Computed values

With r²SCAN, we obtain for F_i migration in CW2 in P-31m, no. 162 (at the highest-energy saddle point for 3D diffusion, F coordinated by 4 W and 3 C) a minimum F-W distance of 2.05 Å, a minimum F-C distance of 2.20 Å, a separation of the fluorine atom from the closest ideal F-neighboring tungsten lattice site of 1.67 Å and a jump length of F of 3.03 Å.
With r²SCAN, we obtain for F at the Σ17 (530)[001] symmetric tilt grain boundary in bcc W (substituting for W, 3.42 solute atoms per nm²) (remark: the solute changed the boundary's structure) a shortest F–W interatomic distance of 2.17 Å, a F solute Bader net charge of -0.83 e and a grain boundary expansion relative to the clean boundary, measured along the boundary normal of -0.26 Å.